{"compound": "NiAs-type VP", "space_group": "P63/mmc", "method": "DFT (r2SCAN)", "D_calc [g cm⁻³]": 4.86, "decomposition energy ΔE_d (compound minus competing phases) [meV per atom]": -65, "atomisation energy per atom [eV atom⁻¹]": 4.95, "density of states at the Fermi level [per eV per atom]": 0.38, "measured": "density 5 g/cm³ (specific gravity)"}